Calculated properties

Q: What does DFT (PBEsol) give for TaNbN (space group P4/nmm)?
A: The lattice constant a is 3.122 Å, the lattice constant c is 7.911 Å, the density is 12.39 g/cm³, the mean distance to the nearest neighbour is 2.202 Å, the shortest distance from Nb to its first shell of neighbours is 2.206 Å and the longest distance from Nb to its first shell of neighbours is 2.206 Å.

Q: What does DFT (PBE) give for HfWO5 (space group I4mm) (remark: doubtful)?
A: The energy of formation is -2.60 eV/atom.

Q: What does PBE+rVV10L give for Zn2SeTe (space group P3m1)?
A: The energy of formation is -0.51 eV/atom.

Q: What does MACE-MPA-0 (machine-learned potential) give for CuSnP2 (space group I-42d, #122)?
A: The elastic constant C44 is 29.52 GPa, the Poisson's ratio (Hill average) is 0.335, the longitudinal speed of sound in a polycrystal is 4.475 km/s, the transverse speed of sound in a polycrystal is 2.228 km/s and the elastic Debye temperature is 266.2 K.

Q: What does PET-MAD-S 1.6 (machine-learned potential) give for Cu3In2AlO6 (space group C2/m) (+1.5% uniaxial strain along [001])?
A: The volume is 12.3 Å³/atom.

Task: estimate the DFT (PBEsol) result for ordered Hf0.5Zr0.5O2 (space group P-4m2, #115) (-2.25% equibiaxial strain in (001), other strain components zero).
Answer: calculated band gap 4.32 eV

Q: What does DFT-LDA give for PbO (space group Pmn21) (-1.6% biaxial strain in the (010) plane) (remark: doubtful; without LO-TO splitting)?
A: The top optical phonon is 417 cm-1.

Q: What does PET-OMat-S (machine-learned potential) give for ordered Cd2Sb3I0.5Cl0.5 (space group C2, #5)?
A: The energy of formation is -0.25 eV/atom.

Q: What does r2SCAN meta-GGA give for ordered RbCl0.5Br0.5 (space group P4/mmm, #123) (+3% equibiaxial strain in (001), other strain components zero)?
A: The calculated band gap is 4.52 eV.

Q: What does DFT (PBE) give for Cu2BiSb (space group P-6m2, #187) (-3% biaxial strain parallel to (0001)) (remark: doubtful)?
A: The strain normal to the (0001) plane is 3.354 %.

Q: What does PBEsol+D3(BJ)-ATM give for CaMg2Bi2 (space group P-3m1, #164)?
A: The elastic constant C13 is 24.39 GPa, the elastic constant C33 is 67.65 GPa, the elastic constant C44 is 30.00 GPa, the Poisson's ratio (Hill average) is 0.243, the longitudinal speed of sound in a polycrystal is 3.593 km/s and the transverse speed of sound in a polycrystal is 2.093 km/s.

Task: estimate the DFT (PBEsol) result for Ti3Mo3Al4 (space group Amm2, #38).
Answer: lattice constant a 3.345 Å, lattice constant b 9.629 Å, lattice constant c 9.641 Å, density 5.769 g/cm³, mean distance to the nearest neighbour 2.539 Å and shortest distance from Ti to its first shell of neighbours 2.572 Å

Task: estimate the PBE+U result for CoZnIrO4 (space group P4_122, #91).
Answer: energy of formation -1.32 eV/atom

In experiments on BeS (F-43m), the formation enthalpy is -55.8 kcal/mol (298 K).
Q: What does PET-OMAD-S+D3(BJ) (machine-learned potential) give for wurtzite beryllium sulfide?
A: The energy of formation is -1.18 eV/atom.

Q: What does HSE03 give for TiGeO4 (space group Pnc2, #30) (lattice fixed to that of SnGeO4)?
A: The calculated smallest direct gap is 3.664 eV.

Task: estimate the DFT (PBE) result for ordered W0.5Mo0.5N (space group P-3m1, #164) (-0.5% biaxial strain parallel to (0001)).
Answer: strain normal to the (0001) plane 0.315 %

Q: What does DFT-LDA give for WMo (space group Cmmm) (remark: without LO-TO splitting)?
A: The top optical phonon is 255 cm-1.

Task: estimate the SevenNet-l3i5 (machine-learned potential) result for antiperovskite Ti3AlN.
Answer: volume 14.1 Å³/atom

Task: estimate the PET-OMat-S (machine-learned potential) result for RuNiSi4 (space group R-3m).
Answer: energy of formation -0.33 eV/atom

Q: What does DFT (PBEsol) give for ordered Na0.5Li0.5Se (space group P6_3/mmc, #194)?
A: The energy of formation is -0.81 eV/atom.

Task: estimate the BLYP result for B1 scandium monosulfide (+0.75% biaxial strain parallel to (110)).
Answer: lowest optical phonon at the zone centre (negative if imaginary) 255.3 cm⁻¹

Task: estimate the PET-OMat-S (machine-learned potential) result for ordered NaTa0.5Nb0.5O3 (space group R3, #146) (+1.5% equibiaxial strain in (0001), other strain components zero).
Answer: lowest optical phonon at the zone centre (negative if imaginary) 131.2 cm⁻¹

Q: What does DFT (PBE) give for Sr2HfNbO6 (space group P4/mmm, #123)?
A: The density of states within about 0.2 eV of the Fermi level is 0.247 states/eV per atom, the shear modulus (Hill average) is 86.30 GPa, the Young's modulus (Hill average) is 220.6 GPa, the elastic constant C11 is 340.8 GPa, the elastic constant C12 is 76.13 GPa and the elastic constant C13 is 82.55 GPa.

Q: What does SevenNet-l3i5 (machine-learned potential) give for Ni5Co3Al8 (space group Pmmm)?
A: The volume is 12.0 Å³/atom.